Calculations on hexagonal Fe3Pb (space group P63/mmc) with r2SCAN yield a net magnetization of 2.07 μ_B/atom.